Simulation summary

gas-phase reaction Nb(O)Me3 → Nb(O)Me2 + Me | ωB97M(2)//PBE0-D3(BJ) (remark: not checked against measurements; a structure keeps a stray imaginary mode) | bond dissociation energy at 298 K (as an enthalpy) 305.5 kJ mol⁻¹
gas-phase reaction TaCl4Br → TaCl4 + Br | r2SCAN-D4//PBE0-D3(BJ) | bond dissociation energy at 298 K (as an enthalpy) 295.7 kJ mol⁻¹
gas-phase reaction Mo(CO)5(PH3) → Mo(CO)4(PH3) + CO | ωB97M(2)//PBE0-D3(BJ) (remark: this method missed its lab check) | bond dissociation energy at 298 K (as an enthalpy) 167.9 kJ mol⁻¹
gas-phase reaction GaMe2(OtBu) → GaMe2 + OtBu | ωB97M(2)//PBE0-D3(BJ) (remark: not checked against measurements) | bond dissociation energy at 298 K (as an enthalpy) 410.3 kJ mol⁻¹
the gas-phase reaction HfCl(OiPr)3 → Hf(OiPr)3 + Cl | PBE0-D3(BJ) (remark: not checked against measurements) | bond dissociation energy at 298 K (as an enthalpy) 519.8 kJ mol⁻¹ | ΔrS(298 K, 1 bar) 153 J/(mol K)
gas-phase reaction TiCpCl3 → TiCpCl2 + Cl | ωB97M(2)//PBE0-D3(BJ) | bond dissociation energy at 298 K (as an enthalpy) 359.7 kJ mol⁻¹
gas-phase reaction ZnH(OtBu) → ZnH + OtBu | PBE0-D3(BJ) (remark: not checked against measurements) | bond dissociation energy at 298 K (as an enthalpy) 353.0 kJ mol⁻¹ | ΔrS(298 K, 1 bar) 152 J/(mol K)
gas-phase reaction Zr(NHMe)4 → Zr(NHMe)3 + NHMe | r2SCAN-D4//PBE0-D3(BJ) (remark: not checked against measurements) | bond dissociation energy at 298 K (as an enthalpy) 355.1 kJ mol⁻¹
gas-phase reaction TiF4(NH2Me) → TiF4 + MeNH2 | PBE0-D3(BJ) (remark: not checked against measurements) | bond dissociation energy at 298 K (as an enthalpy) 83.9 kJ mol⁻¹ | ΔrS(298 K, 1 bar) 146 J/(mol K)
gas-phase reaction GaBr2 → GaBr + Br | PBE0-D3(BJ) (remark: not checked against measurements) | bond dissociation energy at 298 K (as an enthalpy) 160.0 kJ mol⁻¹ | ΔrS(298 K, 1 bar) 103 J/(mol K)
gas-phase reaction SiCl2 → SiCl + Cl | ωB97M(2)//PBE0-D3(BJ) | bond dissociation energy at 298 K (as an enthalpy) 436.3 kJ mol⁻¹
gas-phase reaction Sr(MeCp)2 → Sr(MeCp) + MeCp | ωB97M-V//PBE0-D3(BJ) (remark: not checked against measurements) | bond dissociation energy at 298 K (as an enthalpy) 367.5 kJ mol⁻¹ | ΔrG (298 K, 1 bar) 311 kJ mol⁻¹ | ΔrG (500 K, 1 bar) 271 kJ mol⁻¹ | ΔrG (700 K, 1 bar) 230 kJ mol⁻¹
the gas-phase reaction Cu(guan) → Cu + guan, guan: N,N'-diisopropyl-2-dimethylamidoguanidinato | ωB97M(2)//PBE0-D3(BJ) (remark: not checked against measurements) | bond dissociation energy at 298 K (as an enthalpy) 278.7 kJ mol⁻¹
the gas-phase reaction Ti(C5Me5)(NH2)3 → Ti(C5Me5)(NH2)2 + NH2 | ωB97M(2)//PBE0-D3(BJ) (remark: not checked against measurements) | bond dissociation energy at 298 K (as an enthalpy) 334.3 kJ mol⁻¹
gas-phase reaction ZnClBr → ZnCl + Br | ωB97M(2)//PBE0-D3(BJ) | bond dissociation energy at 298 K (as an enthalpy) 378.6 kJ mol⁻¹
gas-phase reaction W(PF3)4 → W(PF3)3 + PF3 | r2SCAN-D4//PBE0-D3(BJ) (remark: this method missed its lab check) | bond dissociation energy at 298 K (as an enthalpy) 182.2 kJ mol⁻¹
gas-phase reaction Hf(SiH3)(OMe)3 → Hf(SiH3)(OMe)2 + OMe | CCSD(T)//PBE0-D3(BJ) (remark: not checked against measurements) | bond dissociation energy at 298 K (as an enthalpy) 534.1 kJ mol⁻¹
gas-phase reaction Mg(NEtMe)2 → Mg(NEtMe) + NEtMe | CCSD(T)//PBE0-D3(BJ) (remark: not checked against measurements) | bond dissociation energy at 298 K (as an enthalpy) 297.8 kJ mol⁻¹
gas-phase reaction SnH3(CF3) → SnH3 + CF3 | PBE0-D3(BJ) | bond dissociation energy at 298 K (as an enthalpy) 261.6 kJ mol⁻¹ | ΔrS(298 K, 1 bar) 164 J/(mol K)
gas-phase reaction Hf(NMe2)2(OiPr)2 → Hf(NMe2)(OiPr)2 + NMe2 | r2SCAN-D4//PBE0-D3(BJ) (remark: not checked against measurements) | bond dissociation energy at 298 K (as an enthalpy) 351.9 kJ mol⁻¹
gas-phase reaction YCp2(OSiMe3) → YCp2 + OSiMe3 | PBE0-D3(BJ) (remark: not checked against measurements) | bond dissociation energy at 298 K (as an enthalpy) 538.5 kJ mol⁻¹ | ΔrS(298 K, 1 bar) 180 J/(mol K)
the gas-phase reaction LaCl2(SH) → LaCl2 + SH | ωB97M-V//PBE0-D3(BJ) (remark: not checked against measurements) | bond dissociation energy at 298 K (as an enthalpy) 398.7 kJ mol⁻¹ | ΔrG (298 K, 1 bar) 360 kJ mol⁻¹ | ΔrG (500 K, 1 bar) 332 kJ mol⁻¹ | ΔrG (700 K, 1 bar) 305 kJ mol⁻¹
gas-phase reaction Ti(nPr)(NMe2)3 → Ti(NMe2)3 + nPr | ωB97M(2)//PBE0-D3(BJ) | bond dissociation energy at 298 K (as an enthalpy) 265.6 kJ mol⁻¹
the gas-phase reaction TiMe(OMe)3 → TiMe(OMe)2 + OMe | ωB97M-V//PBE0-D3(BJ) (remark: not checked against measurements; unsure, as CCSD(T) disagrees) | bond dissociation energy at 298 K (as an enthalpy) 403.1 kJ mol⁻¹ | ΔrG (298 K, 1 bar) 346 kJ mol⁻¹ | ΔrG (500 K, 1 bar) 305 kJ mol⁻¹ | ΔrG (700 K, 1 bar) 264 kJ mol⁻¹
gas-phase reaction CdEt → Cd + Et | ωB97M(2)//PBE0-D3(BJ) | bond dissociation energy at 298 K (as an enthalpy) 27.6 kJ mol⁻¹
gas-phase reaction CuCl(PH3) → CuCl + PH3 | PBE0-D3(BJ) (remark: this method missed its lab check) | bond dissociation energy at 298 K (as an enthalpy) 171.7 kJ mol⁻¹ | ΔrS(298 K, 1 bar) 140 J/(mol K)
the gas-phase reaction WCl5(NCO) → WCl5 + NCO | CCSD(T)//PBE0-D3(BJ) (remark: not checked against measurements; spin-orbit coupling is treated only roughly) | bond dissociation energy at 298 K (as an enthalpy) 241.4 kJ mol⁻¹
gas-phase reaction TiCl3(OPh) → TiCl3 + OPh | r2SCAN-D4//PBE0-D3(BJ) (remark: not checked against measurements) | bond dissociation energy at 298 K (as an enthalpy) 332.2 kJ mol⁻¹
gas-phase reaction GeH3Et → GeH2Et + H | PBE0-D3(BJ) | bond dissociation energy at 298 K (as an enthalpy) 341.6 kJ mol⁻¹ | ΔrS(298 K, 1 bar) 119 J/(mol K)
gas-phase reaction InMe(OMe)2 → In(OMe)2 + Me | ωB97M-V//PBE0-D3(BJ) (remark: not checked against measurements) | bond dissociation energy at 298 K (as an enthalpy) 262.9 kJ mol⁻¹ | ΔrG (298 K, 1 bar) 222 kJ mol⁻¹ | ΔrG (500 K, 1 bar) 193 kJ mol⁻¹ | ΔrG (700 K, 1 bar) 164 kJ mol⁻¹
gas-phase reaction GaCl(OH)2 → GaCl(OH) + OH | ωB97M(2)//PBE0-D3(BJ) (remark: not checked against measurements) | bond dissociation energy at 298 K (as an enthalpy) 424.6 kJ mol⁻¹
gas-phase reaction B(NMe2)2(OiPr) → B(NMe2)2 + OiPr | ωB97M(2)//PBE0-D3(BJ) (remark: not checked against measurements) | bond dissociation energy at 298 K (as an enthalpy) 540.1 kJ mol⁻¹